DFT results

- α-cristobalite SiO2(101) with 4.9 single silanols per nm², band of the O-H stretch of weakly hydrogen-bonded OH bonded to Si (one mode per cell) at the reacting site after the step O-SiMe3* + GaMe3 → O-GaMe2* + SiMe4 (earlier: SiMe3(NMe2) binds at O-H and loses NMe2 as HNMe2), 1.6 nm² cell: rev-vdW-DF2 (remark: such values missed their lab check in r2SCAN+rVV10; the product may have lower forms) wave number (harmonic) 3445 1/cm